Calculated properties

According to r²SCAN ΔSCF on HSE06 geometries, an O atom (bonded to 1 N at 1.45 Å, 1 Ga at 1.97 Å and 1 In at 2.13 Å; bonded to the added N; 1.6 Å into the amorphous InGaZnO4 from the interface) at an O vacancy with added N (charge +1; 2.2 Å into the amorphous InGaZnO4 from the interface) in a stack of amorphous SiO2 on amorphous InGaZnO4 (model 2) (remark: atoms' shifts narrowly missed their lab check; one small model of the interface; includes a wider rearrangement of the stack; atoms move off their sites) has a core-level O 1s binding-energy shift (relative to the same atom without the defect) of 0.89 eV.
According to HSE06, Al<sub>2</sub>O<sub>3</sub>/In<sub>0.5</sub>Ga<sub>0.5</sub>As(110) interface with a nearby indium vacancy (2.6 Å into the In0.5Ga0.5As from interface 2, the lower (110) face of In0.5Ga0.5As against Al2O3, at a site bonded to 4 As, Fermi level at the VBM of In0.5Ga0.5As, against tetragonal In) (remark: one site in one model; includes a wider rearrangement of the stack; the defect moves or rebonds away from this site; not converged with the cell's size; an unsure charge correction; a hybrid's energy for a metal is a doubtful reference; not checked against measurements) has a formation energy (charge -1) of 1.12 eV.
At the HSE06 level, an As vacancy near the interface of HfO2 on In-terminated InAs(001) (1.9 Å into the InAs from interface 1, the upper cation-terminated (001) face of InAs against HfO2, at a site bonded to 4 In) (remark: one site in one model; one charge is only metastable; includes a wider rearrangement of the stack; not converged with the cell's size; this method missed its lab check) shows a transition level above valence band of InAs (+1/-1) of 0.67 eV, a transition level below conduction band of InAs (+1/-1) of -0.42 eV, a transition level above valence band of amorphous HfO2 (+1/-1) of 3.15 eV, a transition level below conduction band of amorphous HfO2 (+1/-1) of 2.40 eV, a transition level above valence band of InAs (0/-1) of 0.54 eV and a transition level below conduction band of InAs (0/-1) of -0.29 eV.
At the r2SCAN level, GaAlAs<sub>2</sub>:Si (P-4m2, [Si] = 3.4×10²⁰ cm⁻³, 3.12% of Ga sites) (ordered alloy, periodic array of neutral dopants, at the undoped r2SCAN lattice, no spin-orbit coupling) (remark: not checked against measurements; the sampled k-points may miss some valleys) shows a Fermi level above the conduction band edge of 0.344 eV.